Calculated properties

[GAM] orthorhombic SSe2Te5Zn8 (Pmm2, No. 25): CBM effective mass = 0.11 m_0
[MACE-MPA-0 (machine-learned potential)] rhombohedral C4Hf5O (R-3m, No. 166): formation energy per atom = -1.39 eV/atom
[r2SCAN] Na2ScBiSe2S2 (P2/m), +1.5% biaxial strain in the (001) plane, other dimensions held (remark: doubtful): CBM effective mass = 0.86 m_0
[r2SCAN] monoclinic AlAsLaP (Cm, No. 8): onset of the high-absorption region (α ≥ 10/μm) = 1.788 eV, power reflection coefficient at 589 nm = 37.46 %, n at 589 nm = 3.965, optical extinction coefficient at a wavelength of 589 nm = 0.842, n at 193 nm = 1.447, optical extinction coefficient at a wavelength of 193 nm = 2.156